DFT results

1. NdTm4OsTe4 (space group Cm): r2SCAN+rVV10 cell volume per atom 29 A^3/atom
2. MoSe3 (space group P212121): r2SCAN+rVV10 cell volume per atom 24 A^3/atom
3. LaBiO2 (space group P2_1/m), spin polarisation off: r2SCAN+rVV10 cell volume per atom 22 A^3/atom
4. Ti4CN3 (space group R-3m): r2SCAN cell volume per atom 10 A^3/atom
5. RuNb2O5 (space group P-1): r2SCAN cell volume per atom 14 A^3/atom
6. Sr4CuO5 (space group Immm): HSE06 cell volume per atom 16 A^3/atom
7. Sr6Ge (space group Pm): r2SCAN cell volume per atom 47 A^3/atom
8. Mn3Co (space group Immm): r2SCAN cell volume per atom 13 A^3/atom
9. Ni3Pd4Cu (space group P4mm): r2SCAN cell volume per atom 13 A^3/atom
10. SrAg5Bi3 (space group P3): r2SCAN cell volume per atom 26 A^3/atom
11. Hf2ZrO6 (space group P4_2/mnm): HSE06 cell volume per atom 13 A^3/atom
12. TmPtScO5 (space group P1): r2SCAN cell volume per atom 12 A^3/atom